Simulation summary

| crystal | system | theory | remark | log10 of the diffusion pre-exponential factor D0 in cm²/s, charge state +1, 100 to 400 °C |
|---|---|---|---|---|
| interstitial H in amorphous In-Ga-Zn oxide (In:Ga:Zn = 1:3:6) | 154-atom sample no. 3 | HISS + transition-state theory with r2SCAN prefactors | a learned potential made the glass; the activation energy is too high, to judge by measurements | -2.0 |